Computed values

| Formula | Space group | Functional | Optical absorption per unit volume of a small spherical particle in water between 400 and 700 nm [μm²/μm³] | Optical absorption per unit volume of a small spherical particle in water between 700 and 1350 nm [μm²/μm³] |
|---|---|---|---|---|
| yttrium silicide Y$_{3}$Si$_{5}$ | Fdd2, no. 43 | DFT (r2SCAN) | 13 | 5.0 |
| HfNiIrGa intermetallic | I$\bar{4}$m2, no. 119 | DFT (r2SCAN) | 12 | 3.3 |
| As$_{2}$Sc$_{4}$SeTe | P2/m, no. 10 | DFT (r2SCAN) | 12 | 13 |
| CuAu$_{12}$Al$_{6}$ intermetallic | R$\bar{3}$, no. 148 | DFT (r2SCAN) | 15 | 2.9 |
| TcBe$_{22}$ intermetallic | Fd$\bar{3}$m, no. 227 | DFT (r2SCAN) | 12 | 4.8 |
| La$_{4}$CoPt intermetallic | C2/c, no. 15 | DFT (r2SCAN) | 18 | 6.4 |
| Y$_{3}$Zr$_{4}$ intermetallic | P6$_{3}$/m, no. 176 | DFT (r2SCAN) | 14 | 4.7 |
| barium copper antimonide BaCu$_{2}$Sb$_{2}$ | P4/nmm, no. 129 | DFT (r2SCAN) | 13 | 11 |
| Ti2Ta3Nb2 | C2/m | DFT (r2SCAN) | 17 | 3.8 |
| rhodium selenide Rh$_{3}$Se$_{8}$ | R$\bar{3}$, no. 148 | DFT (r2SCAN) | 9.3 | 2.6 |
| Y$_{2}$PdZn$_{4}$Ga$_{3}$ intermetallic | P$\bar{4}$m2, no. 115 | DFT (r2SCAN) | 18 | 5.6 |
| CaCu intermetallic | Pnma, no. 62 | DFT (r2SCAN) | 38 | 5.3 |
| LaPd2Ag3 | P6/mmm | DFT (r2SCAN) | 22 | 5.0 |
| Mg$_{14}$GaSn intermetallic | Amm2, no. 38 | DFT (r2SCAN) | 5.4 | 1.3 |
| yttrium zinc germanide Y$_{3}$Zn$_{3}$Ge$_{2}$ | Cmcm, no. 63 | DFT (r2SCAN) | 17 | 6.3 |
| niobium vanadium gold nitride Nb$_{2}$VAuN | P4/mmm, no. 123 | DFT (r2SCAN) | 12 | 5.1 |
| MgHfGa$_{6}$ intermetallic | P4/mmm, no. 123 | DFT (r2SCAN) | 8.9 | 2.2 |
| strontium platinum gallium silicide SrPt$_{2}$GaSi | P4/nmm, no. 129 | DFT (r2SCAN) | 28 | 4.2 |
| titanium tin boride Ti$_{3}$SnB | P6$_{3}$/mmc, no. 194 | DFT (r2SCAN) | 13 | 5.7 |
| YPd2Al2 | P4/nmm | DFT (r2SCAN) | 36 | 4.4 |
| TcAl6 | Cmcm | DFT (r2SCAN) | 7.3 | 3.3 |
| titanium nickel arsenide Ti$_{2}$Ni$_{9}$As | P4/mmm, no. 123 | DFT (r2SCAN) | 9.7 | 2.4 |
| URu₂Zn intermetallic | P4/mmm | DFT (r2SCAN) | 9.1 | 3.1 |
| CaPd$_{8}$Cu$_{4}$ intermetallic | I4/mmm, no. 139 | DFT (r2SCAN) | 17 | 5.4 |
| yttrium palladium germanide YPd$_{3}$Ge$_{2}$ | P6$_{3}$/mmc, no. 194 | DFT (r2SCAN) | 26 | 4.4 |
| yttrium ruthenium selenide Y$_{4}$RuSe$_{2}$ | Cmcm, no. 63 | r2SCAN+rVV10 | 19 | 8.7 |
| MgPd$_{6}$In intermetallic | I4mm, no. 107 | DFT (r2SCAN) | 18 | 4.2 |
| La2Pd5Ag | I4/mmm | DFT (r2SCAN) | 12 | 3.2 |
| bismuth phosphide BiP | C2/m, no. 12 | r2SCAN+rVV10 | 26 | 2.8 |
| PdSe$_{4}$Te | C2/m, no. 12 | r2SCAN+rVV10 | 9.4 | 2.0 |
| Ca2Ir4AlGe3 | P-4m2 | DFT (r2SCAN) | 18 | 5.8 |
| NbPt$_{2}$ intermetallic | Immm, no. 71 | DFT (r2SCAN) | 9.3 | 4.0 |